At the transition-state theory on HSE06-D3(BJ)//r²SCAN+rVV10 level, the reaction Ge2H6(g) → GeH3* + GeH3* (dissociative adsorption) at two bonded surface atoms (bare Si and bare Si) on H-terminated Si(110) except at the reaction site (A = 1.25 nm² per surface cell) (remark: r2SCAN+rVV10 missed its lab check on barriers) shows a log10 of the gas-surface reaction rate in s⁻¹ per free site at a reactant gas pressure of 1 Torr and 400 °C of 3.2, a log10 of the gas-surface reaction rate in s⁻¹ per free site at a reactant gas pressure of 1 Torr and 600 °C of 2.9, a log10 of the gas-surface reaction rate in s⁻¹ per free site at a reactant gas pressure of 1 Torr and 800 °C of 2.7, a log10 of the gas-surface reaction rate in s⁻¹ per free site at a reactant gas pressure of 1 Torr and 1000 °C of 2.7, a common logarithm of the rate constant in s⁻¹ for the adsorbed reactant to cross the barrier at 400 °C of 9.6 and a common logarithm of the rate constant in s⁻¹ for the adsorbed reactant to cross the barrier at 600 °C of 10.4.
According to transition-state theory on r²SCAN+rVV10, the reaction N-H* + HfCl4 → N-HfCl3* + HCl (first ligand exchange) on α-cristobalite SiO2(101) with 4.9 NH2 per nm² (1.63 nm² cell) (remark: this method missed its lab check on barriers; the products lie above the transition state; the surface is metastable, as it has a lower form) has a log10 of the gas-surface reaction rate in s⁻¹ per free site at a reactant gas pressure of 1 Torr and 400 °C of 4.1, a common logarithm of the rate constant in s⁻¹ for the adsorbed reactant to cross the barrier at 100 °C of -1.7, a common logarithm of the rate constant in s⁻¹ for the adsorbed reactant to cross the barrier at 200 °C of 1.2, a common logarithm of the rate constant in s⁻¹ for the adsorbed reactant to cross the barrier at 300 °C of 3.2 and a common logarithm of the rate constant in s⁻¹ for the adsorbed reactant to cross the barrier at 400 °C of 4.5.